MACE-MPA-0 (machine-learned potential) predicts that CrFeP2 (P-3m1) has a B0 of 147 GPa.
LAK gives ScFeGe (P-62m) (no spin) (remark: doubtful: it includes the strain energy of another functional's geometry) an energy relative to the ferromagnetically initialized state of 783.5 meV per Fe atom.
GW (G₀W₀@PBE) predicts that SnTeO4 (Cmmm) has a calculated lowest direct bandgap of 2.609 eV.
MEAM (force field) predicts that fcc nickel (+1.5% biaxial strain in the (001) plane, other dimensions held) has a strain energy of 5.997 meV per atom and a direction-averaged in-plane stress σip (positive for tension) of 5.657 GPa.
GGA-PBE predicts that WFeCo2P2 (Pmc2_1) (-1.5% biaxial strain in the (001) plane) has a magnetic moment per atom of 0.45 μ_B/atom.
GGA-PBEsol gives ordered Sn0.625Si0.375 (P3m1) (+1.5% biaxial strain in the (0001) plane, other dimensions held) a N(E) within ~0.2 eV of EF of 0.144 states/eV per atom, a strain energy of 4.034 meV per atom and a direction-averaged in-plane stress σip (positive for tension) of 1.605 GPa.
PET-OMat-S (machine-learned potential) predicts that AgZn2GaO4 (P2/m) (+2.4% uniaxial strain along [001]) has a strain energy of 2.361 meV per atom and a tension-positive uniaxial stress of 2.793 GPa.
LAK predicts that a sheet of AsSbSTe2 (+1.5% biaxial strain in its plane) (remark: doubtful) has a conduction band minimum below the vacuum level of 5.25 eV.
MACE-MPA-0 (machine-learned potential) gives Sn4ZrGe5 (R3m) a second-order elastic constant C44 of 3.38 GPa and a Voigt-Reuss-Hill Poisson ratio ν_VRH of 0.416.
PET-OMat-S (machine-learned potential) predicts that Cs2BaSi4 (Ima2) has an enthalpy of formation of -0.11 eV/atom.
HSE06@PBE gives ordered Sn0.5Si0.5O2 (Pc) (+1% uniaxial strain along [010]) a calculated lowest direct bandgap of 5.154 eV.
GGA-PBEsol gives ScAlO3 (scandium aluminate) (R3c) (-3.6% uniaxial strain along [0001], other dimensions held) a calculated VBM–CBM gap of 4.59 eV.
PBE+D3(BJ) predicts that NbWS2Se2 (Cm) has a volume per atom of 19.0 Å3/atom.
GGA-PBEsol predicts that zinc-blende Sn0.5Ge0.5 has a volume per atom of 28.6 Å3/atom.
rVV10 gives SrSiP2 (P3m1) (remark: doubtful) a N(E) within ~0.2 eV of EF of 0.258 states/eV per atom.
GGA-PBE gives Cs2AgInCl6 (cesium silver indium chloride) (Fm-3m) (on the lattice of Cs2AgInBr6) (remark: without LO-TO splitting) a highest phonon wavenumber at q = 0 (without LO–TO splitting) of 217 cm^-1.
Stillinger-Weber (force field) predicts that Hg6ZnSeTe6 (R3m) (+2% uniaxial strain along [0001], other dimensions held) has a strain energy of 2.857 meV per atom and a tension-positive uniaxial stress of 1.422 GPa.
GGA-PBEsol gives InBiNi2O6 (R3) (remark: without LO-TO splitting) a highest phonon wavenumber at q = 0 (without LO–TO splitting) of 528 cm^-1.
PBE+D3(BJ) gives NaCl-type sodium bromide (+2.4% biaxial strain in the (001) plane) a strain energy of 4.726 meV per atom and a direction-averaged in-plane stress σip (positive for tension) of 1.171 GPa.
GGA-PBEsol predicts that RuCoPtNi (Pmmm) (remark: doubtful) has a magnetic moment per atom of 0.71 μ_B/atom.
Stillinger-Weber (force field) predicts that ordered Cd0.5Zn0.5Se (P-4m2) has a volume per atom of 25.1 Å3/atom.
GGA-PBEsol gives wurtzite gallium arsenide (+3.6% uniaxial strain along [0001]) a strain energy of 12.24 meV per atom and a tension-positive uniaxial stress of 4.830 GPa.
GGA-PBE gives Co4NiSi10 (C2/m) (+0.8% uniaxial strain along [001]) a N(E) within ~0.4 eV of EF of 0.290 states/eV per atom, a strain energy of 0.358 meV per atom and a tension-positive uniaxial stress of 1.090 GPa.
GGA-PBEsol gives SnGeSi2O8 (Immm) a d_max from Si to its first coordination shell of 1.860 Å.